Simulation summary

| crystal | symmetry | case | theory | remark | result |
|---|---|---|---|---|---|
| Ga2AlAs3 | I-4m2 | - | MACE-MPA-0 (machine-learned potential) | - | incompressibility 71 GPa |
| Te2As2S | C2/m | - | DFT-LDA | - | volume per atom 24.6 Å3/atom |
| TaN | P6_3mc | on the lattice of WN | r2SCAN+SOC | doubtful: the gap is so narrow that the bands may be crossed or inverted | computed E_g (direct) 0.088 eV |
| LaY3Ni2Si6 | P6/mmm | - | DFT (PBE) | - | volume per atom 19.2 Å3/atom |
| Sr2HfGeO6 | Fm-3m | at 5 GPa | DFT (PBEsol) | - | volume per atom 12.0 Å3/atom |
| ThPd2Si2 | I4/mmm | +1.6% biaxial strain in the (001) plane | SevenNet-l3i5 (machine-learned potential) | - | minimum optical phonon frequency ω_min at the Γ point (imaginary modes negative) 72.37 1/cm |
| ordered Ga0.5Al0.5Sb | R3m | +0.5% biaxial strain in the (0001) plane | DFT (PBE) | - | out-of-plane strain normal to (0001) -0.233 % |
| HfTi4Al2N7 | R3m | - | MACE-MPA-0 (machine-learned potential) | - | minimum optical phonon frequency ω_min at the Γ point (imaginary modes negative) 76.71 1/cm |